Computed values

crystal & symmetry & system & theory & remark & result \\
\hline
ZnTlF3 & Pm-3m & - & PBEsol & - & mean electronic relative permittivity 3.547; long-wavelength refractive index (mean over directions) 1.883; birefringence (extraordinary less ordinary index) 0.000 \\
Ga2SeTeS & Cc & - & r2SCAN+D4 & - & mean electronic relative permittivity 7.133; long-wavelength refractive index (mean over directions) 2.671 \\
GeTiO$_{4}$ & Cc & at the lattice parameters of GeSiO$_{4}$ & HLE16 & - & mean electronic relative permittivity 3.010; long-wavelength refractive index (mean over directions) 1.735 \\
NbRb$_{3}$SeTe$_{3}$ & R3m & +1.2% (0001) biaxial strain & PBEsol & doubtful & mean electronic relative permittivity 5.085; long-wavelength refractive index (mean over directions) 2.255 \\
Mg$_{3}$Sr$_{2}$O$_{5}$ & Immm & +0.8% uniaxial deformation along [001] & r2SCAN+D3(BJ)-ATM & - & mean electronic relative permittivity 3.435; long-wavelength refractive index (mean over directions) 1.853 \\
ZnBe$_{2}$MgSe$_{2}$S$_{2}$ & P2 & - & PBEsol & - & mean electronic relative permittivity 5.710; long-wavelength refractive index (mean over directions) 2.389 \\
BiMg$_{2}$N$_{3}$ & Cmc2$_{1}$ & - & r2SCAN+D3(BJ) & doubtful & mean electronic relative permittivity 6.560; long-wavelength refractive index (mean over directions) 2.561 \\
Cd$_{3}$MgS$_{2}$Se$_{2}$ & R3m & under 3 GPa pressure & r2SCAN+D3(BJ)-ATM & - & mean electronic relative permittivity 5.430; long-wavelength refractive index (mean over directions) 2.330 \\